Fm-3m MnO(100) on I-4 ZnGa2Te4(100) | r²SCAN+rVV10 with HSE06 band edges | valence offset (film less substrate): -0.99 eV | conduction offset (film less substrate): 0.48 eV
tetragonal HgCdTe₂(100) [zincblende (110)] deposited on half-Heusler LiZnP(110) | r²SCAN+rVV10 with HSE06 band edges | valence offset (film less substrate): -0.13 eV | conduction offset (film less substrate): -1.55 eV
rhombohedral LiNbO₃(112̄0) deposited on rhombohedral LaCuO₂(112̄0) | r²SCAN+rVV10 with HSE06 band edges | valence offset (film less substrate): -2.03 eV | conduction offset (film less substrate): -0.81 eV
tetragonal ZnSnP₂(110) deposited on tetragonal AlInP₂(112) [zincblende (110)], lattice match 2 | r²SCAN+rVV10 with HSE06 band edges (remark: not checked against measurements) | valence offset (film less substrate): 0.32 eV | conduction offset (film less substrate): -0.14 eV
rhombohedral KPrS₂(0001) deposited on monoclinic YNbO₄(221̄) | r²SCAN+rVV10 with HSE06 band edges (remark: 4f levels left out) | valence offset (film less substrate): 4.34 eV | conduction offset (film less substrate): 2.23 eV
cubic InSb(110) deposited on β-Ag₂MoO₄(110) | r²SCAN+rVV10 with HSE06 band edges | valence offset (film less substrate): 2.06 eV | conduction offset (film less substrate): -1.34 eV
rhombohedral CuAlO₂(011̄2) deposited on orthorhombic InGaN₂(100) [wurtzite (11-20)] | r²SCAN+rVV10 with HSE06 band edges | valence offset (film less substrate): 0.59 eV | conduction offset (film less substrate): 2.49 eV
cubic Mg₂Ge(111) deposited on cubic BaO(100) | r²SCAN+rVV10 with HSE06 band edges | valence offset (film less substrate): 3.06 eV | conduction offset (film less substrate): 0.26 eV
fluorite CaF₂(110) deposited on monoclinic HfSe₃(001) | r²SCAN+rVV10 with HSE06 band edges | valence offset (film less substrate): -3.13 eV | conduction offset (film less substrate): 5.54 eV
R-3 CaSnO3(10-14) on F-43m BP(110) | r²SCAN+rVV10 with HSE06 band edges | valence offset (film less substrate): -3.28 eV | conduction offset (film less substrate): -0.43 eV
cubic MgTe₂(110) deposited on trigonal La₂O₃(0001) | r²SCAN+rVV10 with HSE06 band edges | valence offset (film less substrate): 1.76 eV | conduction offset (film less substrate): -1.77 eV
tetragonal AgGaSe₂(103) deposited on tetragonal AgGaS₂(103) | r²SCAN+rVV10 with dielectric-dependent hybrid r²SCAN band edges (remark: not checked against measurements) | valence offset (film less substrate): 0.54 eV | conduction offset (film less substrate): -0.50 eV
F-43m BeTe(110) on P-4m2 AlInAs2(100) [zincblende (110)], fit 3 | r²SCAN+rVV10 (remark: this method missed its lab check) | valence offset (film less substrate): -0.23 eV | conduction offset (film less substrate): 0.67 eV
tetragonal CuGaSe₂(110) deposited on tetragonal AlGaAs₂(100) [zincblende (110)] | r²SCAN+rVV10 with dielectric-dependent hybrid r²SCAN band edges (remark: not checked against measurements) | valence offset (film less substrate): 0.02 eV | conduction offset (film less substrate): -0.51 eV
tetragonal ZnGeAs₂(101) deposited on hexagonal MoS₂(0001) | r²SCAN+rVV10 with HSE06 band edges | valence offset (film less substrate): 0.72 eV | conduction offset (film less substrate): 0.29 eV
orthorhombic GeS(001) deposited on tetragonal RuIn₃(101) | r²SCAN+rVV10 with HSE06 band edges | valence offset (film less substrate): -0.73 eV | conduction offset (film less substrate): 0.40 eV
cubic NbRuSb(110) deposited on cubic BeSe(110) | r²SCAN+rVV10 with HSE06 band edges | valence offset (film less substrate): 1.13 eV | conduction offset (film less substrate): -1.22 eV
tetragonal CuGaSe₂(110) deposited on tetragonal ZnSnP₂(110) | r²SCAN+rVV10 with HSE06 band edges (remark: not checked against measurements) | valence offset (film less substrate): 0.04 eV | conduction offset (film less substrate): -0.31 eV
hexagonal MoTe₂(0001) deposited on rhombohedral CdCN₂(112̄0) | r²SCAN+rVV10 with HSE06 band edges | valence offset (film less substrate): 0.06 eV | conduction offset (film less substrate): -2.33 eV
tetragonal BaTiO₃(110) deposited on tetragonal CuInSe₂(110) | r²SCAN+rVV10 with HSE06 band edges | valence offset (film less substrate): -2.55 eV | conduction offset (film less substrate): -0.01 eV
cubic Rb₂S(111) deposited on rhombohedral YOF(0001) | r²SCAN+rVV10 with HSE06 band edges | valence offset (film less substrate): 3.31 eV | conduction offset (film less substrate): -0.39 eV
cubic CdS(110) deposited on rhombohedral ZnTiO₃(101̄4) | r²SCAN+rVV10 with HSE06 band edges | valence offset (film less substrate): 1.39 eV | conduction offset (film less substrate): -1.26 eV
rutile CoF₂(100) deposited on rock-salt KH(110) | r²SCAN+rVV10 with HSE06 band edges | valence offset (film less substrate): -0.91 eV | conduction offset (film less substrate): -0.45 eV
C2/c LaNbO4(010) on I41/amd TbPO4(110) | r²SCAN+rVV10 with HSE06 band edges (remark: 4f levels left out) | valence offset (film less substrate): 0.10 eV | conduction offset (film less substrate): -2.54 eV